First-principles data

Crystal; Case; Functional; d(N–N) at the TS (bond formed) [Å]; TS distance between the N and Al atoms that become bonded [Å]; Transition-state interatomic distance of the N–N bond broken in the reaction [Å]; Lower limit of the transition-state imaginary frequency [cm^-1]
clean AlN(0001̄)-(2×2) surface with Al adatoms; "reaction NH2N(CH3)2(g) → NH2* + N(CH3)2* (dissociative adsorption; NH2 goes to the N rest atom and N(CH3)2 to the Al adatom) at an adatom and the nearest rest atom (bare Al and bare N), 1.00 nm² surface cell"; r2SCAN+rVV10; 2.24; 1.90; 1.98; 318